Relaxed structures from a DFT study of Bi on Ta's site at the ⟨100⟩ edge dislocation in Ta (Im-3m)

They can include metastable forms and reference structures, such as a clean host or a free molecule. Learned potentials proposed many of the starting structures, and made any amorphous part.

The defect in the perfect supercell (BiTa251), relaxed in PBEsol with the first 46 atoms held:
252
Lattice="22.9729 0 0 11.4865 20.8855 0 0 0 9.2825" pbc="T T T"
Ta 11.487 2.321 0
Ta 11.487 6.962 0
Ta 9.846 9.283 0
Ta 13.127 9.283 0
Ta 18.05 11.603 0
Ta 21.332 11.603 0
Ta 24.614 11.603 0
Ta 27.896 11.603 0
Ta 22.973 13.924 0
Ta 22.973 18.565 0
Ta 11.487 0 2.321
Ta 11.487 4.641 2.321
Ta 9.846 6.962 2.321
Ta 13.127 6.962 2.321
Ta 8.205 9.283 2.321
Ta 11.487 9.283 2.321
Ta 14.768 9.283 2.321
Ta 19.691 11.603 2.321
Ta 22.973 11.603 2.321
Ta 26.255 11.603 2.321
Ta 21.332 13.924 2.321
Ta 24.614 13.924 2.321
Ta 22.973 16.244 2.321
Ta 11.487 2.321 4.641
Ta 11.487 6.962 4.641
Ta 9.846 9.283 4.641
Ta 13.127 9.283 4.641
Ta 18.05 11.603 4.641
Ta 21.332 11.603 4.641
Ta 24.614 11.603 4.641
Ta 27.896 11.603 4.641
Ta 22.973 13.924 4.641
Ta 22.973 18.565 4.641
Ta 11.487 0 6.962
Ta 11.487 4.641 6.962
Ta 9.846 6.962 6.962
Ta 13.127 6.962 6.962
Ta 8.205 9.283 6.962
Ta 11.487 9.283 6.962
Ta 14.768 9.283 6.962
Ta 19.691 11.603 6.962
Ta 22.973 11.603 6.962
Ta 26.255 11.603 6.962
Ta 21.332 13.924 6.962
Ta 24.614 13.924 6.962
Ta 22.973 16.244 6.962
Bi 0 0.001 0
Ta 3.3 -0.002 0.003
Ta 6.581 0.001 -0.001
Ta 9.845 0 0
Ta 13.129 0 0
Ta 16.393 0 0.001
Ta 4.923 2.317 0.002
Ta 8.206 2.322 0.002
Ta 1.71 2.411 0.002
Ta 6.568 4.639 0.001
Ta 9.846 4.641 0
Ta 13.127 4.641 0
Ta 22.974 4.652 0
Ta 4.926 6.964 -0.001
Ta 8.207 6.962 0
Ta 14.765 6.963 0
Ta 6.567 9.285 -0.001
Ta 16.408 9.282 0
Ta 19.689 9.286 0
Ta 22.973 9.284 -0.001
Ta 26.257 9.286 -0.001
Ta 8.204 11.601 0.001
Ta 11.487 11.603 0.001
Ta 14.771 11.6 0.001
Ta 9.847 13.915 0.001
Ta 13.127 13.914 0.002
Ta 16.41 13.924 0.002
Ta 19.694 13.922 0
Ta 26.253 13.924 0
Ta 29.535 13.923 0.001
Ta 11.486 16.235 0
Ta 14.794 16.212 0.002
Ta 18.056 16.247 0.002
Ta 21.333 16.244 0
Ta 24.614 16.245 0
Ta 27.892 16.248 -0.001
Ta 31.152 16.211 0.002
Ta 13.192 18.469 0.006
Ta 32.75 18.475 0
Ta 16.41 18.566 0.003
Ta 19.692 18.564 0.003
Ta 4.925 0.001 2.319
Ta 8.207 -0.001 2.321
Ta 14.766 0 2.319
Ta 18.052 0 2.317
Ta 3.29 2.331 2.328
Ta 6.57 2.323 2.321
Ta 9.848 2.32 2.321
Ta 13.126 2.32 2.32
Ta 16.404 2.322 2.318
Ta 19.688 2.33 2.324
Ta 22.972 2.338 2.329
Ta 4.931 4.645 2.327
Ta 8.209 4.642 2.321
Ta 14.764 4.644 2.321
Ta 18.042 4.645 2.323
Ta 21.332 4.643 2.318
Ta 24.614 4.64 2.321
Ta 6.568 6.965 2.32
Ta 16.406 6.967 2.319
Ta 19.692 6.965 2.323
Ta 22.973 6.966 2.32
Ta 26.254 6.963 2.323
Ta 18.048 9.287 2.32
Ta 21.332 9.287 2.319
Ta 24.615 9.286 2.32
Ta 27.898 9.286 2.32
Ta 6.562 11.601 2.321
Ta 9.845 11.599 2.321
Ta 13.128 11.6 2.32
Ta 16.412 11.6 2.321
Ta 8.207 13.924 2.325
Ta 11.486 13.919 2.324
Ta 14.768 13.921 2.326
Ta 18.053 13.92 2.32
Ta 27.893 13.92 2.322
Ta 9.847 16.246 2.323
Ta 13.127 16.246 2.322
Ta 16.417 16.241 2.328
Ta 19.695 16.244 2.322
Ta 26.251 16.242 2.321
Ta 29.528 16.241 2.326
Ta 11.487 18.548 2.332
Ta 14.776 18.557 2.332
Ta 18.056 18.564 2.322
Ta 21.335 18.565 2.321
Ta 24.613 18.565 2.32
Ta 27.889 18.564 2.318
Ta 31.172 18.556 2.326
Ta 1.702 0.001 2.407
Ta 32.758 20.881 2.404
Ta 0.001 0.001 4.641
Ta 3.33 -0.001 4.644
Ta 6.57 0 4.644
Ta 9.842 0 4.641
Ta 13.132 0 4.641
Ta 16.404 0.001 4.639
Ta 19.642 0.002 4.639
Ta 1.637 2.323 4.641
Ta 4.934 2.335 4.643
Ta 8.211 2.324 4.642
Ta 14.762 2.325 4.64
Ta 18.04 2.335 4.638
Ta 21.337 2.322 4.639
Ta 3.285 4.65 4.642
Ta 6.571 4.647 4.642
Ta 9.847 4.643 4.642
Ta 13.126 4.643 4.641
Ta 16.403 4.645 4.639
Ta 19.688 4.648 4.637
Ta 22.972 4.664 4.638
Ta 4.927 6.967 4.64
Ta 8.207 6.965 4.641
Ta 14.766 6.963 4.641
Ta 18.045 6.966 4.641
Ta 21.332 6.964 4.64
Ta 24.614 6.965 4.639
Ta 6.565 9.285 4.641
Ta 16.409 9.284 4.641
Ta 19.69 9.28 4.64
Ta 22.973 9.287 4.64
Ta 26.256 9.282 4.641
Ta 8.205 11.605 4.642
Ta 11.487 11.599 4.642
Ta 14.769 11.606 4.642
Ta 9.847 13.922 4.644
Ta 13.128 13.923 4.642
Ta 16.415 13.921 4.642
Ta 19.694 13.923 4.641
Ta 26.253 13.921 4.642
Ta 29.533 13.92 4.642
Ta 11.488 16.223 4.644
Ta 14.772 16.238 4.645
Ta 18.057 16.241 4.644
Ta 21.334 16.243 4.642
Ta 24.613 16.243 4.641
Ta 27.889 16.24 4.641
Ta 31.175 16.237 4.641
Ta 13.123 18.564 4.644
Ta 16.42 18.552 4.645
Ta 19.698 18.561 4.643
Ta 26.249 18.562 4.641
Ta 29.526 18.552 4.64
Ta 32.823 18.564 4.642
Ta 1.702 0.006 6.88
Ta 21.271 0.001 6.876
Ta 4.922 0.001 6.966
Ta 8.208 0 6.963
Ta 14.767 0.001 6.962
Ta 18.049 0 6.964
Ta 3.289 2.331 6.957
Ta 6.571 2.322 6.965
Ta 9.847 2.321 6.963
Ta 13.125 2.321 6.962
Ta 16.404 2.323 6.961
Ta 19.684 2.33 6.951
Ta 22.974 2.339 6.951
Ta 4.932 4.646 6.957
Ta 8.209 4.644 6.962
Ta 14.764 4.643 6.96
Ta 18.043 4.646 6.955
Ta 21.333 4.641 6.96
Ta 24.613 4.641 6.96
Ta 6.568 6.966 6.961
Ta 16.406 6.966 6.963
Ta 19.692 6.965 6.957
Ta 22.974 6.968 6.959
Ta 26.253 6.963 6.958
Ta 18.047 9.286 6.962
Ta 21.331 9.287 6.962
Ta 24.615 9.287 6.961
Ta 27.899 9.286 6.961
Ta 6.563 11.601 6.962
Ta 9.846 11.6 6.963
Ta 13.128 11.599 6.964
Ta 16.412 11.6 6.962
Ta 8.207 13.924 6.96
Ta 11.487 13.921 6.963
Ta 14.768 13.921 6.96
Ta 18.054 13.919 6.963
Ta 27.892 13.921 6.962
Ta 9.846 16.247 6.961
Ta 13.128 16.243 6.965
Ta 16.418 16.242 6.96
Ta 19.696 16.243 6.962
Ta 26.251 16.244 6.961
Ta 29.529 16.242 6.956
Ta 11.488 18.549 6.954
Ta 14.772 18.557 6.959
Ta 18.056 18.564 6.965
Ta 21.335 18.566 6.963
Ta 24.612 18.566 6.961
Ta 27.89 18.564 6.962
Ta 31.17 18.556 6.955
Ta 19.674 0.003 9.28
Ta 14.768 2.322 9.28
Ta 18.05 2.321 9.28
Ta 21.268 2.418 9.277
Ta 16.404 4.64 9.281
Ta 3.308 4.676 9.281
Ta 19.666 4.675 9.281
Ta 18.049 6.963 9.281
Ta 21.333 6.973 9.281
Ta 24.613 6.972 9.281
Ta 26.255 18.564 9.281
Ta 29.536 18.569 9.281
